Calculated properties

Crystal & Functional & Remark & Result \\
\hline
interface between Y5Si3 and silicon(111), with segregated C & r2SCAN with HSE06 band edges & this method failed its lab check & electron barrier 0.35 eV; hole barrier 0.77 eV \\
Rh(111) on PbWO4(101) (scheelite structure) & r2SCAN+rVV10 with HSE06 band edges & - & electron barrier 2.09 eV \\